DFT results

Task: estimate the LAK on r²SCAN geometries result for the P-4m2 phase of Si₃Ge with antimony substituted for 0.521% of its silicon atoms (1.9×10²⁰ dopants per cm³) (chemically ordered alloy, neutral supercell dopants, site coordinated by 2 Si + 2 Ge, host r2SCAN lattice constants, mm2 site symmetry, SOC neglected) (remark: not checked against measurements; another form is close in energy, and other methods may prefer it).
Answer: ratio of free-electron concentration to dopant concentration 1

Q: What does LAK on r²SCAN geometries give for InN (P63mc) with S on 2.78% of the N sites (8.9×10²⁰ cm⁻³) (periodic array of neutral dopants, at the undoped r2SCAN lattice, no spin-orbit coupling) (remark: not checked against measurements)?
A: The ratio of free-electron concentration to dopant concentration is 1.

Task: estimate the HSE06 on r²SCAN geometries result for BP (F-43m) with C on 6.25% of the B sites (2.7×10²¹ cm⁻³) (periodic array of neutral dopants, at the undoped r2SCAN lattice, no spin-orbit coupling) (remark: not checked against measurements).
Answer: ratio of free-electron concentration to dopant concentration 1 and computed host Eg without dopants 1.964 eV

Task: estimate the DFT-r2SCAN result for As-doped InGaZnO₄ (R3m, 11.1% of Zn sites substituted, 1.4×10²¹ cm⁻³) (layer-segregated Ga–Zn crystal, periodic neutral dopants, host r2SCAN lattice, Wyckoff site symmetry 1, SOC off) (remark: not checked against measurements; another form is close in energy, and other methods may prefer it; one dopant per cell can't show mixed charge states).
Answer: ratio of free-electron concentration to dopant concentration 1